When GaGeTe in P-3m1, No. 164 is calculated with HSE06+D3, the magnetic moment is 0.00 μB/atom.

We ran r²SCAN+rVV10 on TaTeCl9 in C2/c and found that its magnetic moment is 0.00 μB/atom.

When ordered Mg0.5Hg0.5O in R-3m, No. 166 is calculated with hybrid DFT (HSE06), the magnetic moment is 0.00 μB/atom.

We ran DFT (r2SCAN) on Sc2Ag2Zn15 in R-3m and found that its magnetic moment is 0.00 μB/atom.

When Ba8C8F16MoO24Zn7 in Pm, No. 6 is calculated with DFT (r2SCAN) (remark: the magnetic order is undecided), the magnetic moment is 0.03 μB/atom.

We ran hybrid DFT (HSE06) on La2W2O9 in P-1 and found that its magnetic moment is 0.00 μB/atom.

When GaNZr2 in P6_3/mmc, No. 194 is calculated with hybrid DFT (HSE06), the magnetic moment is 0.00 μB/atom.

We ran DFT (r2SCAN) on AlGaTe3 in Cc, No. 9 and found that its magnetic moment is 0.00 μB/atom.

We ran r²SCAN+rVV10 on double perovskite La2MgO6Sn and found that its magnetic moment is 0.00 μB/atom.

We ran r²SCAN+rVV10 on Ca8In3 in P-1 (remark: the magnetic order is undecided) and found that its magnetic moment is 0.06 μB/atom.

When beta-La2O6W is calculated with DFT (r2SCAN), the magnetic moment is 0.00 μB/atom.

We ran DFT (r2SCAN) on AgNZr3 in Cmcm, No. 63 and found that its magnetic moment is 0.00 μB/atom.

When H7Na5O18Se4 in P-1, No. 2 is calculated with DFT (r2SCAN), the magnetic moment is 0.00 μB/atom.

When Li6O7Zr2 in C2/c, No. 15 is calculated with DFT (r2SCAN), the magnetic moment is 0.00 μB/atom.

We ran r²SCAN+rVV10 on Y7Pd2Te2 in Imm2 (remark: the magnetic order is undecided) and found that its magnetic moment is 0.05 μB/atom.

When B2Ru2Sr in I4/mmm, No. 139 is calculated with DFT (r2SCAN), the magnetic moment is 0.00 μB/atom.

We ran DFT (r2SCAN) on CuPtS2 in C2/m, No. 12 and found that its magnetic moment is 0.00 μB/atom.

We ran DFT (r2SCAN) on CaNi2O3(O2) in Pmmn and found that its magnetic moment is 0.00 μB/atom.

We ran DFT (r2SCAN) on Nd2NiRuO6 in P21/c (remark: 4f moments left out) and found that its magnetic moment is 0.00 μB/atom.

We ran DFT (r2SCAN) on Co3FeZr2 in R-3m, No. 166 and found that its magnetic moment is 0.87 μB/atom.

We ran r²SCAN+rVV10 on As4Ni4Sr3 in Immm, No. 71 and found that its magnetic moment is 0.00 μB/atom.

We ran r²SCAN+rVV10 on SbTe in P-3m1 and found that its magnetic moment is 0.00 μB/atom.

We ran r²SCAN+U on orthorhombic perovskite GaHoO3 (remark: 4f moments left out) and found that its magnetic moment is 0.00 μB/atom.

When Au3Ga2Pt in Cmc2_1, No. 36 is calculated with DFT (r2SCAN), the magnetic moment is 0.00 μB/atom.

When InMg3Rh in Cmcm, No. 63 is calculated with DFT (r2SCAN), the magnetic moment is 0.00 μB/atom.

We ran r²SCAN+rVV10 on AgGaTe3Zn in C222_1, No. 20 and found that its magnetic moment is 0.00 μB/atom.

When SrPtIn2 in Cmcm is calculated with r²SCAN+rVV10, the magnetic moment is 0.00 μB/atom.

When B3LaO10Sr4 in Cm, No. 8 is calculated with DFT (r2SCAN), the magnetic moment is 0.00 μB/atom.

When N3ReSr2 in C2/c, No. 15 is calculated with DFT (r2SCAN), the magnetic moment is 0.00 μB/atom.

We ran vdW-DF3-opt2 on BiCuO2 in P21/m and found that its magnetic moment is 0.00 μB/atom.

As measured, NiCr2O4 (phase not stated) has a saturation moment per atom of 0.043 μB (saturation magnetisation at low temperature). We ran r²SCAN+U on NiCr2O4 in Imma (remark: the magnetic order is undecided) and found that its magnetic moment is 0.00 μB/atom.

We ran DFT (r2SCAN) on Ti11RhB24 in R-3m and found that its magnetic moment is 0.00 μB/atom.